First-principles data

Compound  Symmetry  System  Theory  Remark  Result
Ca2LaNbO6  C2/m, monoclinic  -  vdW-DF2  -  energy of formation -3.4 eV/atom
SnGeSi4  I-4m2, tetragonal  strained +3.6% in shear between [110] and [001]  PET-OMAD-S (machine-learned potential)  -  energy relative to the unstrained cell 4.231 meV/atom; shear stress 1.673 GPa
CaPtIn5  P4/mmm  -  DFT-r2SCAN  -  volume 24 Å³/atom
CoNi3Pd2  P2/m, monoclinic  -  SevenNet-l3i5 (machine-learned potential)  -  bulk modulus 204 GPa
ordered Zr0.5Hf0.5V2  F-43m, cubic  -  DFT-PBEsol  -  density of states within about 0.2 eV of the Fermi level 1.964 states/eV per atom
In2Mg  C2/m  -  optB86b-vdW  doubtful  density of states within about 0.2 eV of the Fermi level 0.422 states/eV per atom
Mg4HgSeTe4  Imm2  -  optPBE-vdW  -  volume 34 Å³/atom
Ti2PtPd  Cmmm, orthorhombic  -  MACE-MPA-0 (machine-learned potential)  -  lowest optical phonon at the zone centre (negative if imaginary) 85.35 cm⁻¹
AgCuBi2S2Te2  C2, monoclinic  -  DFT-r2SCAN  -  volume 30 Å³/atom
AlB2N3  P63mc, hexagonal  -0.5% (0001) biaxial strain  PET-OMat-S (machine-learned potential)  -  energy relative to the unstrained cell 0.802 meV/atom; mean in-plane stress, positive in tension -3.463 GPa
LaCuSnS3  P21/m, monoclinic  -2% (001) biaxial strain  DFT-r2SCAN  doubtful: it relaxed to a cell whose proportions differ from the given one's by over 8%  energy relative to the unstrained cell 2.677 meV/atom; mean in-plane stress, positive in tension -0.887 GPa
NiRhAl2  R3m  -  DFT-PBEsol  -  volume 13 Å³/atom
V2CuC  R-3m  -  DFT-r2SCAN  -  density 6.503 g/cm³; mean distance to the nearest neighbour 2.158 Å; lattice constant a 2.865 Å; lattice constant c 19.12 Å; mean distance from the Cu site to its 12 nearest neighbours 2.760 Å
ZnHfO3  R3c  -  DFT-r2SCAN  -  density 8.399 g/cm³; mean distance to the nearest neighbour 2.002 Å; lattice constant a 5.283 Å; lattice constant c 14.33 Å; mean distance from the Hf site to its 6 nearest neighbours 2.091 Å
Zr2N2O  I4/mmm, tetragonal  -0.8% (001) biaxial strain  DFT-HSE06  -  computed smallest direct gap 3.128 eV
Mg2Hg2S3Te  Cmmm  -  DFT-r2SCAN  -  volume 22 Å³/atom
CuZnGa  P-62m, hexagonal  -  DFT (LDA)  doubtful: it includes the strain energy of another functional's geometry  energy of formation 0.0 eV/atom
BaHfV2O8  P-3m1, trigonal  +2% (10-10) biaxial strain, out-of-plane dimension fixed  DFT (LDA)  -  energy relative to the unstrained cell 6.485 meV/atom; mean in-plane stress, positive in tension 3.089 GPa
Sc2InC  R3m  -  r2SCAN+rVV10  -  energy of formation -0.7 eV/atom
PbSnSeTe  Amm2, orthorhombic  -  rev-vdW-DF2  -  volume 30 Å³/atom
ordered Hf0.25Zr0.75O2  Pm, monoclinic  -  r2SCAN+D3(BJ)  -  mean electron mass 1.11 m_e
VFe4  I4/mmm, tetragonal  -  PET-OMat-S (machine-learned potential)  -  elastic constant C44 86.73 GPa; Poisson's ratio (Hill average) 0.289; longitudinal speed of sound in a polycrystal 5.828 km/s; transverse speed of sound in a polycrystal 3.175 km/s; elastic Debye temperature 463.7 K
Zr4W  I4/m  -  PET-OMat-S (machine-learned potential)  -  shear modulus (Hill average) 23.89 GPa; Young's modulus (Hill average) 65.69 GPa; elastic constant C11 114.4 GPa; elastic constant C12 71.36 GPa; elastic constant C13 69.89 GPa; elastic constant C33 140.6 GPa
CdGe2I6  C2/m, monoclinic  -  rVV10  without LO-TO splitting  top optical phonon 157 cm-1
NaZnAsO4  I-4, tetragonal  -2% uniaxial strain parallel to [100]  DFT-PBEsol  -  static permittivity 7
LaSc3O6  R3, rhombohedral  -  DFT-PBEsol  -  shear modulus (Hill average) 71.11 GPa; Young's modulus (Hill average) 185.6 GPa; elastic constant C11 289.7 GPa; elastic constant C12 138.7 GPa; elastic constant C13 99.99 GPa
TiSTe  P-6m2  on the lattice of MoSTe  HSE06+D3(BJ)  doubtful  net moment 0.2 μB/atom
BaSr2Mg6N6  P-31m, trigonal  -  DFT-r2SCAN  -  mean electron mass 0.53 m_e
LiGaS2  I-42d  on the lattice of LiInS2  DFT-PBEsol  -  lowest optical phonon at the zone centre (negative if imaginary) 117.6 cm⁻¹; mean electronic relative permittivity 4.981; long-wavelength refractive index (mean over directions) 2.232; birefringence (extraordinary less ordinary index) 0.144
Al2STe2  Imm2, orthorhombic  at the lattice parameters of Ga2STe2  DFT-r2SCAN  -  mean distance to the nearest neighbour 2.376 Å; mean distance from the Al site to its first shell of neighbours 2.197 Å
ZrAuZn2  Fm-3m, cubic  at the lattice parameters of TiAuZn2  WC  -  density of states within about 0.2 eV of the Fermi level 0.472 states/eV per atom; mean Fermi velocity 4.604 10⁵ m/s
ordered AlP0.75As0.25  I-42m, tetragonal  +2.4% axial strain along [001] at fixed cross-section  DD-r2SCANH  -  computed band gap 2.2 eV